At the r2SCAN on an unrelaxed geometry taken from a crystal level, gaseous Mo(hfac)3 (from the crystal with space group P-3, 6 formula units per primitive cell) shows an energy of the S = 1/2 state relative to the S = 3/2 state of 46 kJ/mol and an energy of the S = 5/2 state relative to the S = 3/2 state of 291 kJ/mol.